crystal; system; functional; remark; result
gaseous InBr3(SMe2); name: tribromo(dimethyl sulfide)indium; r2SCAN-D4//ωB97X-D3(BJ); "not checked against measurements; DFT may falsely share the charge between the ion's pieces"; adiabatic ionization energy (AIE) with the cation as a loose complex of fragments 8.81 eV
gaseous HfCp; name: (cyclopentadienyl)hafnium; r2SCAN-D4//ωB97X-D3(BJ); "not checked against measurements; a ground state's spin is unsure"; adiabatic ionization energy 5.90 eV
gaseous CH3C(O)CHC(CH2)OH; -; ωB97M-V//ωB97X-D3(BJ); not checked against measurements; adiabatic ionization energy (rearranged cation) 8.38 eV
gaseous GaH2(NMe2); name: (dimethylamido)dihydridogallium; r2SCAN-D4//ωB97X-D3(BJ); not checked against measurements; adiabatic ionization energy 7.74 eV
gaseous WF5(NEtMe); name: (ethylmethylamido)pentafluorotungsten; B2GP-PLYP-D3(BJ)//ωB97X-D3(BJ); "not checked against measurements; the ion is at best metastable"; adiabatic ionization energy 9.17 eV
gaseous Ta(NtBu); name: (tert-butylimido)tantalum; B2GP-PLYP-D3(BJ)//ωB97X-D3(BJ); "not checked against measurements; a ground state's spin is unsure"; adiabatic ionization energy 6.77 eV
gaseous MoCl3I; name: trichloroiodomolybdenum; ωB97M-V//ωB97X-D3(BJ); not checked against measurements; "adiabatic ionization energy 8.70 eV; electron affinity (adiabatic) 3.03 eV"
gaseous Sn(NHMe); name: (methylamido)tin; ωB97M-V//ωB97X-D3(BJ); not checked against measurements; adiabatic ionization energy 6.45 eV
gaseous Al(NH2); name: amidoaluminium; PBE0-D3(BJ)//ωB97X-D3(BJ); not checked against measurements; adiabatic ionization energy 8.34 eV
gaseous TeO2; name: tellurium dioxide; CCSD(T)//ωB97X-D3(BJ); "not checked against measurements; spin-contaminated"; adiabatic ionization energy 10.92 eV
gaseous GaMe2(iPr); name: isopropyldimethylgallium; PBE0-D3(BJ)//ωB97X-D3(BJ); not checked against measurements; adiabatic ionization energy 7.55 eV
gaseous SF2Cl; name: chlorodifluorosulfur; r2SCAN-D4//ωB97X-D3(BJ); -; adiabatic ionization energy 8.32 eV
gaseous CuCl(OH); name: chloro(hydroxo)copper; PBE0-D3(BJ)//ωB97X-D3(BJ); "not checked against measurements; a ground state's spin is unsure"; adiabatic ionization energy 10.60 eV
gaseous ZnMe(NCO); name: (isocyanato)(methyl)zinc; r2SCAN-D4//ωB97X-D3(BJ); not checked against measurements; "adiabatic ionization energy 10.11 eV; electron affinity (adiabatic) 0.32 eV; VDE of the anion 1.42 eV"
gaseous GaHBr2; name: dibromohydridogallium; ωB97M-V//ωB97X-D3(BJ); not checked against measurements; "adiabatic ionization energy 10.13 eV; vertical electron affinity (VEA) 0.21 eV; electron affinity (adiabatic) 1.41 eV; VDE of the anion 2.57 eV"
gaseous [CuCl]2; name: copper monochloride dimer; B2GP-PLYP-D3(BJ)//ωB97X-D3(BJ); not checked against measurements; "adiabatic ionization energy 8.88 eV; vertical electron affinity (VEA) 0.69 eV; adiabatic electron affinity (rearranged anion) 1.71 eV; vertical detachment energy of the rearranged anion 2.30 eV"